TASK on r²SCAN geometries run on gallium-doped silicon (Fd-3m) with a substitutional dopant concentration of 2.3×10²⁰ cm⁻³ (0.463 at.%), non-SOC calculation, ordered array of neutral impurities, host at its undoped r2SCAN lattice constants (remark: not checked against measurements) finished: v_doped/v_undoped (band velocity at the Fermi surface, supercell folding corrected) = 0.97, retained spectral weight (unfolded band, Fermi surface) = 90 %, Ga-derived fraction of the band at the Fermi level E_F = 3.1 %, host band weight on the substitution site before doping (at the Fermi surface) = 0.5 %
r2SCAN run on Zn-site-doped ZnO (P63mc, [B]/([B]+[Zn]) = 6.25%, N_B = 2.6×10²¹ cm⁻³), non-SOC calculation, ordered array of neutral impurities, host at its undoped r2SCAN lattice constants (remark: not checked against measurements; the mass is rough, as the band is strongly mixed) finished: v_doped/v_undoped (band velocity at the Fermi surface, supercell folding corrected) = 0.84
HSE06 on r²SCAN geometries run on Si-substituted InGaZnO4 (R3m, 25% of the Zn sublattice, 3.1×10²¹ cm⁻³), periodically doped crystal, Ga and Zn segregated by layer, neutral dopants, cell held at the pristine r2SCAN size and shape, no spin-orbit interaction (remark: not checked against measurements) finished: v_doped/v_undoped (band velocity at the Fermi surface, supercell folding corrected) = 0.99, retained spectral weight (unfolded band, Fermi surface) = 81 %, Si-derived fraction of the band at the Fermi level E_F = 1.5 %, host band weight on the substitution site before doping (at the Fermi surface) = 2.0 %
LAK on r²SCAN+rVV10 geometries run on 2H-WSe2 (P63/mmc) with P on 1.56% of the Se sites (5.0×10²⁰ cm⁻³), bulk layered crystal, periodic array of neutral dopants, at the undoped r2SCAN+rVV10 lattice, no spin-orbit coupling (remark: not checked against measurements) finished: v_doped/v_undoped (band velocity at the Fermi surface, supercell folding corrected) = 0.93, retained spectral weight (unfolded band, Fermi surface) = 74 %, P-derived fraction of the band at the Fermi level E_F = 5.7 %, host band weight on the substitution site before doping (at the Fermi surface) = 0.4 %
r2SCAN run on β-Ga2O3 (C2/m) with Mo on 8.33% of the Ga sites (3.2×10²¹ cm⁻³), periodic array of neutral dopants, site beside 6 O, at the undoped r2SCAN lattice, no spin-orbit coupling (remark: not checked against measurements) finished: conduction band velocity normalized to the undoped band's at the level one electron per dopant would reach (corrected for the dopant array's band folding) = 0.90, conduction-band unfolding weight at the nominal Fermi energy for one electron per impurity = 86 %, proportion of conduction-band wavefunction weight on Mo sites at E_F assuming one electron per dopant = 7.2 %, host CB weight on the substitution site before doping (at E_F for one electron per dopant) = 4.0 %
HSE06 on r²SCAN geometries run on tin-doped silicon (Fd-3m) with a substitutional dopant concentration of 3.9×10²⁰ cm⁻³ (0.781 at.%), non-SOC calculation, ordered array of neutral impurities, host at its undoped r2SCAN lattice constants (remark: not checked against measurements) finished: conduction band velocity normalized to the undoped band's at the level one electron per dopant would reach (corrected for the dopant array's band folding) = 1, conduction-band unfolding weight at the nominal Fermi energy for one electron per impurity = 99 %, proportion of conduction-band wavefunction weight on Sn sites at E_F assuming one electron per dopant = 1.0 %, host CB weight on the substitution site before doping (at E_F for one electron per dopant) = 0.8 %
r2SCAN run on β-phase Ga2O3 (C2/m) at a doping level of 1.6×10²¹ cm⁻³ (H substituting for 2.78% of the O atoms), neutral dopants periodically arranged on C_s sites adjoining 3 Ga (including 1 tetrahedral), undoped lattice constants from r2SCAN, SOC omitted (remark: not checked against measurements; another form is close in energy, and other methods may prefer it) finished: v_doped/v_undoped (band velocity at the Fermi surface, supercell folding corrected) = 0.78, retained spectral weight (unfolded band, Fermi surface) = 74 %, H-derived fraction of the band at the Fermi level E_F = 0.7 %, host band weight on the substitution site before doping (at the Fermi surface) = 1.5 %
TASK on r²SCAN geometries run on InAs (F-43m) with 6.25% of the As atoms replaced by Si (1.1×10²¹ cm⁻³), periodically arranged neutral impurities, cell dimensions from r2SCAN+rVV10 for the undoped crystal, no spin-orbit interaction (remark: not checked against measurements) finished: v_doped/v_undoped (band velocity at the Fermi surface, supercell folding corrected) = 1.03, retained spectral weight (unfolded band, Fermi surface) = 80 %, Si-derived fraction of the band at the Fermi level E_F = 8.5 %, host band weight on the substitution site before doping (at the Fermi surface) = 4.6 %
r2SCAN run on InAs (F-43m) with Tl on 3.12% of the In sites (5.6×10²⁰ cm⁻³), periodic array of neutral dopants, at the undoped r2SCAN+rVV10 lattice, no spin-orbit coupling (remark: not checked against measurements) finished: conduction band velocity normalized to the undoped band's at the level one electron per dopant would reach (corrected for the dopant array's band folding) = 0.99, conduction-band unfolding weight at the nominal Fermi energy for one electron per impurity = 93 %, proportion of conduction-band wavefunction weight on Tl sites at E_F assuming one electron per dopant = 4.5 %, host CB weight on the substitution site before doping (at E_F for one electron per dopant) = 2.0 %
r2SCAN run on Zn-site-doped ZnO (P63mc, [La]/([La]+[Zn]) = 2.78%, N_La = 1.2×10²¹ cm⁻³), non-SOC calculation, ordered array of neutral impurities, host at its undoped r2SCAN lattice constants (remark: not checked against measurements) finished: v_doped/v_undoped (band velocity at the Fermi surface, supercell folding corrected) = 0.99, retained spectral weight (unfolded band, Fermi surface) = 94 %, La-derived fraction of the band at the Fermi level E_F = 1.4 %, host band weight on the substitution site before doping (at the Fermi surface) = 1.2 %
TASK on r²SCAN geometries run on InAs (F-43m) at a substitutional B doping level of 5.6×10²⁰ cm⁻³ (In-site dopant fraction x = 3.12%), periodically arranged neutral impurities, cell dimensions from r2SCAN+rVV10 for the undoped crystal, no spin-orbit interaction (remark: not checked against measurements) finished: conduction band velocity normalized to the undoped band's at the level one electron per dopant would reach (corrected for the dopant array's band folding) = 0.94, conduction-band unfolding weight at the nominal Fermi energy for one electron per impurity = 80 %, proportion of conduction-band wavefunction weight on B sites at E_F assuming one electron per dopant = 2.1 %, host CB weight on the substitution site before doping (at E_F for one electron per dopant) = 1.8 %
HSE06 on r²SCAN geometries run on Ge-substituted InGaZnO4 (R3m, 11.1% of the Ga sublattice, 1.4×10²¹ cm⁻³), periodically doped crystal, Ga and Zn segregated by layer, neutral dopants, cell held at the pristine r2SCAN size and shape, no spin-orbit interaction (remark: not checked against measurements) finished: v_doped/v_undoped (band velocity at the Fermi surface, supercell folding corrected) = 1.03, retained spectral weight (unfolded band, Fermi surface) = 98 %, Ge-derived fraction of the band at the Fermi level E_F = 3.9 %, host band weight on the substitution site before doping (at the Fermi surface) = 1.8 %
LAK on r²SCAN geometries run on aluminum-doped silicon (Fd-3m) with a substitutional dopant concentration of 2.3×10²⁰ cm⁻³ (0.463 at.%), non-SOC calculation, ordered array of neutral impurities, host at its undoped r2SCAN lattice constants (remark: not checked against measurements) finished: v_doped/v_undoped (band velocity at the Fermi surface, supercell folding corrected) = 0.95, retained spectral weight (unfolded band, Fermi surface) = 87 %, Al-derived fraction of the band at the Fermi level E_F = 2.3 %, host band weight on the substitution site before doping (at the Fermi surface) = 0.5 %
HSE06 on r²SCAN geometries run on GaN (P63mc) with Si on 6.25% of the Ga sites (2.7×10²¹ cm⁻³), periodic array of neutral dopants, at the undoped r2SCAN lattice, no spin-orbit coupling (remark: not checked against measurements) finished: v_doped/v_undoped (band velocity at the Fermi surface, supercell folding corrected) = 1.01, retained spectral weight (unfolded band, Fermi surface) = 91 %, Si-derived fraction of the band at the Fermi level E_F = 2.8 %, host band weight on the substitution site before doping (at the Fermi surface) = 2.1 %
TASK on r²SCAN geometries run on SiGe (F-43m) at a substitutional Al doping level of 7.3×10²⁰ cm⁻³ (Ge-site dopant fraction x = 3.12%), atomically ordered alloy, neutral dopants on a regular lattice, r2SCAN cell of the dopant-free crystal, SOC off (remark: not checked against measurements) finished: v_doped/v_undoped (band velocity at the Fermi surface, supercell folding corrected) = 0.98, retained spectral weight (unfolded band, Fermi surface) = 93 %, Al-derived fraction of the band at the Fermi level E_F = 2.6 %, host band weight on the substitution site before doping (at the Fermi surface) = 1.9 %
HSE06 on r²SCAN geometries run on B-substituted InGaZnO4 (R3m, 25% of the Ga sublattice, 3.1×10²¹ cm⁻³), crystal with Ga and Zn in separate layers, periodic array of neutral dopants, at the undoped r2SCAN lattice, site symmetry 3m, no spin-orbit coupling (remark: not checked against measurements) finished: conduction band velocity normalized to the undoped band's at the level one electron per dopant would reach (corrected for the dopant array's band folding) = 0.87, conduction-band unfolding weight at the nominal Fermi energy for one electron per impurity = 53 %, proportion of conduction-band wavefunction weight on B sites at E_F assuming one electron per dopant = 3.1 %, host CB weight on the substitution site before doping (at E_F for one electron per dopant) = 4.3 %
HSE06 on r²SCAN geometries run on ZnO (space group P63mc) with 2.08% Hf occupancy of the Zn sites (8.8×10²⁰ Hf atoms per cm³), non-SOC calculation, ordered array of neutral impurities, host at its undoped r2SCAN lattice constants (remark: not checked against measurements) finished: v_doped/v_undoped (band velocity at the Fermi surface, supercell folding corrected) = 1.02, retained spectral weight (unfolded band, Fermi surface) = 98 %, Hf-derived fraction of the band at the Fermi level E_F = 1.0 %, host band weight on the substitution site before doping (at the Fermi surface) = 0.9 %
TASK on r²SCAN geometries run on La-substituted InGaZnO4 (R3m, 25% of the Zn sublattice, 3.1×10²¹ cm⁻³), periodically doped crystal, Ga and Zn segregated by layer, neutral dopants, cell held at the pristine r2SCAN size and shape, no spin-orbit interaction (remark: not checked against measurements) finished: v_doped/v_undoped (band velocity at the Fermi surface, supercell folding corrected) = 0.98, retained spectral weight (unfolded band, Fermi surface) = 84 %, La-derived fraction of the band at the Fermi level E_F = 5.8 %, host band weight on the substitution site before doping (at the Fermi surface) = 1.9 %
r2SCAN run on SiC (polytype 3C, space group F-43m, dopant As, C-site dopant occupancy 6.25%, concentration 3.0×10²¹ cm⁻³), non-SOC calculation, ordered array of neutral impurities, host at its undoped r2SCAN lattice constants (remark: not checked against measurements) finished: v_doped/v_undoped (band velocity at the Fermi surface, supercell folding corrected) = 1.02, retained spectral weight (unfolded band, Fermi surface) = 82 %, As-derived fraction of the band at the Fermi level E_F = 4.9 %, host band weight on the substitution site before doping (at the Fermi surface) = 1.5 %
HSE06 on r²SCAN geometries run on GaAs (F-43m) with Be on 3.7% of the Ga sites (8.1×10²⁰ cm⁻³), periodic array of neutral dopants, at the undoped r2SCAN lattice, no spin-orbit coupling (remark: not checked against measurements) finished: v_doped/v_undoped (band velocity at the Fermi surface, supercell folding corrected) = 1, retained spectral weight (unfolded band, Fermi surface) = 99 %, Be-derived fraction of the band at the Fermi level E_F = 0.8 %, host band weight on the substitution site before doping (at the Fermi surface) = 1.0 %
TASK on r²SCAN geometries run on 3C-SiC (F-43m) with P on 3.12% of the C sites (1.5×10²¹ cm⁻³), periodic array of neutral dopants, at the undoped r2SCAN lattice, no spin-orbit coupling (remark: not checked against measurements) finished: v_doped/v_undoped (band velocity at the Fermi surface, supercell folding corrected) = 1, retained spectral weight (unfolded band, Fermi surface) = 92 %, P-derived fraction of the band at the Fermi level E_F = 3.3 %, host band weight on the substitution site before doping (at the Fermi surface) = 0.9 %
TASK on r²SCAN geometries run on Si (Fd-3m) with Ge on 0.781% of the Si sites (3.9×10²⁰ cm⁻³), periodic array of neutral dopants, at the undoped r2SCAN lattice, no spin-orbit coupling (remark: not checked against measurements) finished: conduction band velocity normalized to the undoped band's at the level one electron per dopant would reach (corrected for the dopant array's band folding) = 1, conduction-band unfolding weight at the nominal Fermi energy for one electron per impurity = 99 %, proportion of conduction-band wavefunction weight on Ge sites at E_F assuming one electron per dopant = 1.0 %, host CB weight on the substitution site before doping (at E_F for one electron per dopant) = 0.8 %
TASK on r²SCAN geometries run on W-substituted InGaZnO4 (R3m, 11.1% of the In sublattice, 1.4×10²¹ cm⁻³), periodically doped crystal, Ga and Zn segregated by layer, neutral dopants in a C_s configuration, cell held at the pristine r2SCAN size and shape, no spin-orbit interaction (remark: not checked against measurements; dopant states pin the Fermi level, so the carrier count is an estimate) finished: conduction band velocity normalized to the undoped band's at the level one electron per dopant would reach (corrected for the dopant array's band folding) = 0.98, conduction-band unfolding weight at the nominal Fermi energy for one electron per impurity = 95 %, proportion of conduction-band wavefunction weight on W sites at E_F assuming one electron per dopant = 2.6 %, host CB weight on the substitution site before doping (at E_F for one electron per dopant) = 2.8 %
LAK on r²SCAN geometries run on GaAs (F-43m) at a substitutional Si doping level of 6.9×10²⁰ cm⁻³ (Ga-site dopant fraction x = 3.12%), non-SOC calculation, ordered array of neutral impurities, host at its undoped r2SCAN lattice constants (remark: not checked against measurements) finished: v_doped/v_undoped (band velocity at the Fermi surface, supercell folding corrected) = 0.99, retained spectral weight (unfolded band, Fermi surface) = 80 %, Si-derived fraction of the band at the Fermi level E_F = 7.1 %, host band weight on the substitution site before doping (at the Fermi surface) = 1.9 %
LAK on r²SCAN geometries run on SiGe (F-43m) with Bi on 0.926% of the Si sites (2.2×10²⁰ cm⁻³), ordered alloy, periodic array of neutral dopants, at the undoped r2SCAN lattice, no spin-orbit coupling (remark: not checked against measurements) finished: v_doped/v_undoped (band velocity at the Fermi surface, supercell folding corrected) = 1, retained spectral weight (unfolded band, Fermi surface) = 83 %, Bi-derived fraction of the band at the Fermi level E_F = 1.4 %, host band weight on the substitution site before doping (at the Fermi surface) = 0.4 %
LAK on r²SCAN geometries run on In2O3 in the Ia-3 structure with 3.12% substitution of In by Ga (9.5×10²⁰ cm⁻³), neutral dopant in a periodic supercell, site coordinated by 6 O, undoped r2SCAN lattice parameters, site symmetry -3, without SOC (remark: not checked against measurements; another form is close in energy, and other methods may prefer it) finished: conduction band velocity normalized to the undoped band's at the level one electron per dopant would reach (corrected for the dopant array's band folding) = 1, conduction-band unfolding weight at the nominal Fermi energy for one electron per impurity = 100 %, proportion of conduction-band wavefunction weight on Ga sites at E_F assuming one electron per dopant = 1.4 %, host CB weight on the substitution site before doping (at E_F for one electron per dopant) = 1.8 %
TASK on r²SCAN geometries run on InAs (F-43m) at a substitutional C doping level of 2.8×10²⁰ cm⁻³ (As-site dopant fraction x = 1.56%), periodically arranged neutral impurities, cell dimensions from r2SCAN+rVV10 for the undoped crystal, no spin-orbit interaction (remark: not checked against measurements) finished: v_doped/v_undoped (band velocity at the Fermi surface, supercell folding corrected) = 0.98, retained spectral weight (unfolded band, Fermi surface) = 99 %, C-derived fraction of the band at the Fermi level E_F = 1.2 %, host band weight on the substitution site before doping (at the Fermi surface) = 1.2 %
r2SCAN run on SiGe (F-43m) with Sb on 3.7% of the Si sites (8.7×10²⁰ cm⁻³), ordered alloy, periodic array of neutral dopants, at the undoped r2SCAN lattice, no spin-orbit coupling (remark: not checked against measurements) finished: v_doped/v_undoped (band velocity at the Fermi surface, supercell folding corrected) = 1, retained spectral weight (unfolded band, Fermi surface) = 99 %, Sb-derived fraction of the band at the Fermi level E_F = 4.9 %, host band weight on the substitution site before doping (at the Fermi surface) = 1.7 %
TASK on r²SCAN geometries run on GaAs (F-43m) at a substitutional Te doping level of 6.9×10²⁰ cm⁻³ (As-site dopant fraction x = 3.12%), non-SOC calculation, ordered array of neutral impurities, host at its undoped r2SCAN lattice constants (remark: not checked against measurements) finished: v_doped/v_undoped (band velocity at the Fermi surface, supercell folding corrected) = 1, retained spectral weight (unfolded band, Fermi surface) = 98 %, Te-derived fraction of the band at the Fermi level E_F = 1.7 %, host band weight on the substitution site before doping (at the Fermi surface) = 1.2 %
r2SCAN run on InP (F-43m) with Mg on 1.56% of the In sites (3.1×10²⁰ cm⁻³), periodic array of neutral dopants, at the undoped r2SCAN+rVV10 lattice, no spin-orbit coupling (remark: not checked against measurements) finished: v_doped/v_undoped (band velocity at the Fermi surface, supercell folding corrected) = 0.97, retained spectral weight (unfolded band, Fermi surface) = 98 %, Mg-derived fraction of the band at the Fermi level E_F = 0.2 %, host band weight on the substitution site before doping (at the Fermi surface) = 0.4 %
LAK on r²SCAN+rVV10 geometries run on 2H-MoS2:Nb (P63/mmc, [Nb] = 7.7×10²⁰ cm⁻³, 4.17% of Mo sites), bulk layered host at its undoped r2SCAN+rVV10 lattice constants, regularly spaced neutral dopants, without spin-orbit effects (remark: not checked against measurements) finished: v_doped/v_undoped (band velocity at the Fermi surface, supercell folding corrected) = 0.97, retained spectral weight (unfolded band, Fermi surface) = 88 %, Nb-derived fraction of the band at the Fermi level E_F = 5.3 %, host band weight on the substitution site before doping (at the Fermi surface) = 2.9 %
r2SCAN run on thallium-doped silicon (Fd-3m) with a substitutional dopant concentration of 7.7×10²⁰ cm⁻³ (1.56 at.%), non-SOC calculation, ordered array of neutral impurities, host at its undoped r2SCAN lattice constants (remark: not checked against measurements; the mass is rough, as the band is strongly mixed) finished: v_doped/v_undoped (band velocity at the Fermi surface, supercell folding corrected) = 0.96